Simulation summary

HSE06 + Boltzmann transport with a constant mean free path predicts that α-Ti3AlC2 (geometry optimized at the r²SCAN level) (remark: the same calculation in r2SCAN missed its lab check; so anisotropic that a polycrystal's value can lie far from the mean) has an apparent carrier density from the size of the mean Hall coefficient at 295 K of 1.79 ×10²² cm⁻³ and a Hall mobility at 295 K per nm of mean free path of 1.73 cm²/(V s).
r2SCAN predicts that gadolinium- and titanium-doped Pca2_1 Hf0.5Zr0.5O2 with the two dopants on 12.5% and 6.25% of the cation sites respectively and 3.12% of the O sites vacant for charge compensation (mechanically free, single Hf13Zr13Gd4Ti2O62 SQS, monodomain, long axis as 1, polarization as 3, sign of P taken from the fluorite reference) (remark: not checked against measurements; the polar phase is strongly distorted) has an elastic constant C44 of 73 GPa, an elastic constant C55 of 64 GPa and an elastic constant C66 of 84 GPa.
r2SCAN gives an O atom (neighbours Ga at 1.82 Å (which has 4 O), Zn at 2.04 Å (5 O), In at 2.20 Å (5 O), Zn at 2.23 Å (3 O); 2.74 Å from the defect) at interstitial H (charge -1; as H on metal; nearest metals Zn at 1.6 Å, Zn at 2.0 Å, Zn at 2.6 Å, Ga at 3.1 Å and Ga at 3.2 Å) in InGaZnO4 in a low-density amorphous state at 5.53 g/cm³ (remark: not checked against measurements; a learned potential made the glass; usually not the lowest form at this charge; without the cell's charged background, about 0.2 eV higher per unit of positive charge; with the core hole its sign may differ) an initial-state O 1s binding-energy shift (relative to its element's mean in the defect-free film) of -0.47 eV and an initial-state O 1s binding-energy shift (relative to the same atom without the defect) of -0.67 eV.
scalar-relativistic r2SCAN gives an isolated Ti⁰–Ag⁰ atom pair (lowest unrestricted SCF solution located) a net number of unpaired spins (0.25 Å apart) of 1, a net number of unpaired spins (0.3 Å apart) of 1, a net number of unpaired spins (0.35 Å apart) of 1, a net number of unpaired spins (0.4 Å apart) of 1, a net number of unpaired spins (0.45 Å apart) of 1 and a net number of unpaired spins (0.5 Å apart) of 1.
transition-state theory on r2SCAN+rVV10 (no better than guessing on published processes) gives the initial uptake of trimethylaluminium after the inhibitor aniline (100 Pa; a full layer wherever it stays) on clean (110) surface of tungsten in comparison with amorphous SiO2 bearing 4.1 OH per square nanometer (precursor pressure at the surface 10 Pa) (remark: this method missed its lab check on sticking probabilities; first steps on ideal surfaces, not a film's selectivity; one patch of a glass that a learned potential made; the slab has a lower form; this approach missed its lab check on selectivity; uptake on W(110) is rough) a log10 of the uptake rate on W(110) over that on SiO2 (150 °C) of 0.0.
LDA predicts that Lu- and Nb-codoped o-ZrO2 (Pca2₁), Lu at 3.12% and Nb at 3.12% of the cation sublattice (mechanically free, single Zr30LuNbO64 SQS, monodomain, long axis as 1, polarization as 3, sign of P taken from the fluorite reference) (remark: not checked against measurements) has an elastic constant C44 of 86 GPa, an elastic constant C55 of 93 GPa and an elastic constant C66 of 130 GPa.
HSE06 on r2SCAN geometries gives an O atom (bonded to 3 Ga at 1.85 to 1.97 Å) (the lower in coupling of 2 such) in amorphous Ga-Zn oxide (Ga:Zn = 5:1) (defect-free, quenched sample 2) (remark: such values missed their lab check; a learned potential made the glass) a quadrupole coupling C_Q of ¹⁷O of 5.94 MHz.
r2SCAN+rVV10 predicts that the etch step (*Ge)3Ge(OH) + HF(g) → (*Ge)2GeF(OH) + *GeH (HF breaking the Ge-Ge back bond) on Ge(111), with one H on each top Ge atom (1.25 nm² cell) has a zero-point correction to the activation barrier (from the adsorbed state) of -0.16 eV.
RPBE-D3//r2SCAN+rVV10 gives TiCl4 on bare C-type (bixbyite) In2O3(111) (coverage 0.56 per nm², reacted: split into TiCl3 (on In and O) and Cl (on In), 1 Ti-Cl bond opened) (remark: not checked against measurements; other products may be lower) a reactive adsorption energy from the gas (negative if exothermic) of -2.42 eV.
r2SCAN ΔSCF on HSE06 geometries gives a Si atom (bonded to 1 O at 1.66 Å and 3 C at 1.86 to 1.89 Å; 1.2 Å into the 4H-SiC from the interface) in a stack of SiO2 layer on the 4H-SiC(1-100) surface (remark: atoms' shifts narrowly missed their lab check; one small model of the interface; the frozen core made Si's shifts 12% too large in test molecules) a core-level Si 2p binding-energy shift (relative to the mean line inside the 4H-SiC) of 0.66 eV.
HSE06 on r2SCAN+rVV10 geometries predicts that wurtzite AlN alloyed with La at 16.7% of the cation sites ((0001) film, εxx = εyy = -3%, single SQS cell (Al40La8N48), lowest unconstrained switching pathway found, 48 f.u. switched) has a calculated band gap (at the transition state) of 3.50 eV.
PBE0-D3(BJ) gives gaseous SiMe3(tBu) a dipole moment of 0.14 D, a HOMO energy of -7.33 eV, a calculated HOMO-LUMO gap of 7.08 eV, a zero-point energy of 609.6 kJ/mol, a standard entropy at 298 K of 443 J/(mol K) and a harmonic wavenumber of the strongest infrared band of 866 cm-1.